Computed values

Q: What does PET-MAD-S 1.6+D3(BJ) (machine-learned potential) give for ordered ZrSnS3.5Se0.5 (Pm, no. 6)?
A: The B_0 is 34 GPa.